Simulation summary

amorphous InGaZnO4 cooled from the melt at 270 K/ps, Zn atom (bonded to 4 O; 3.54 Å from the defect) at an O vacancy holding two H (charge 0; as two H on metals; the missing O was bonded to 2 In and 1 Ga; nearest metals Ga at 1.8 Å, In at 2.3 Å, Zn at 2.8 Å, In at 2.9 Å and Zn at 3.5 Å) by HSE06 on r²SCAN geometries (remark: such values missed their lab check; a learned potential made the glass; includes a lasting rearrangement of the glass) -> ⁶⁷Zn quadrupole coupling C_Q (eQV_zz/h) -9.6 MHz